Calculated properties

Crystal; Symmetry; System; measured; Theory; Remark; Result
D03 GaFe3(110) surface; -; 6.0 Å thick; -; PBEsol; -; work function 4.8 eV
trigonal In2BAs3(11-20) surface; P3m1, #156; 4.1 Å thick; -; PBE; -; computed smallest direct gap 1.478 eV
Ag3Pd; Pm-3m; (111) surface, 7.1 Å film; -; PBE; doubtful; density of states within about 0.2 eV of the Fermi level 0.185 states/eV per atom
anatase-type SnO2(110) surface; -; 7.1 Å thick; -; PBEsol; -; "mean distance to the nearest neighbour 2.008 Å; distance between the film's outermost nuclei 6.015 Å; shortest distance between two atoms 1.946 Å"
hexagonal Ni4FeY; P-6m2, #187; -; -; PBEsol; -; "density of states within about 0.4 eV of the Fermi level 1.119 states/eV per atom; spin polarisation near the Fermi level -44.05 %; largest spin moment on one atom 2.517 μB"
face-centered cubic Ru; -; -; Ru (P63/mmc): density 12.36 g/cm³ (298 K, X-ray); PBE; -; "lattice constant a 3.810 Å; density 12.14 g/cm³; mean distance to the nearest neighbour 2.694 Å; shortest distance between two atoms 2.694 Å"
rhombohedral perovskite GaLaO3; -; -; GaLaO3 (orthorhombic perovskite, Pnma): band gap 4.4 eV; PBEsol; -; computed band gap 3.7 eV
monoclinic Sn5Si7; Cm, #8; As_Si defect (site 2 of 7), 7.14% As-doped; -; r²SCAN; -; density of states within about 0.4 eV of the Fermi level 0.148 states/eV per atom
monoclinic Al4Ni3; C2/m, #12; -; -; PBEsol; -; density of states within about 0.2 eV of the Fermi level 0.496 states/eV per atom
rhombohedral Al2GaInSe6; R3, #146; neutral Li_i defect, vs. pure elements, 30 atoms/cell; -; PET-OMAD-S+D3(BJ) (machine-learned potential); -; formation energy -1.7 eV
beta-Sn3N4(0001) surface; -; 5.2 Å thick; -; PBEsol; -; electron affinity 5.6 eV
orthorhombic Sn4Cu(110) surface; Ccce, #68; 5.6 Å thick; -; PBE; -; density of states within about 0.2 eV of the Fermi level 0.410 states/eV per atom
orthorhombic VTiO4(010) surface; Cmmm, #65; 13.1 Å thick; -; PBE; -; work function 5.4 eV
orthorhombic AlInMn; Fmmm, #69; Ge_Al defect, 25% Ge-doped; -; PBE; -; "density of states within about 0.4 eV of the Fermi level 0.583 states/eV per atom; spin polarisation near the Fermi level -12.21 %; net spin moment of the cell 7.693 μB; largest spin moment on one atom 2.270 μB"
wurtzite AlAs; P63mc; (10-10) surface, 3.5 Å film; AlAs (F-43m): electron affinity 3.5 eV (300 K); PBEsol; -; electron affinity 3.2 eV
monoclinic ordered Si0.5Ge0.5; Cm, #8; As_Ge defect (site 3 of 5), 10% As-doped; -; PBEsol; -; "lattice constant a 20.32 Å; lattice constant b 3.938 Å; lattice constant c 5.550 Å; mean distance from the doped site to its 4 nearest neighbours 2.443 Å; change in volume per atom -0.268 %"